Computed values

HgGeTe [P3m1, No. 156] | HSE | theoretical band gap 0.00 eV
Fe7SiO12 [Fdd2, No. 43] | r²SCAN+U | formation enthalpy -1.82 eV/atom
BiRuO4 [P2_1, No. 4] | HSE | theoretical band gap 1.45 eV
CuSc2Te2F4 [Pmma, No. 51] | r²SCAN | average volume per atom 18.7 Å3/atom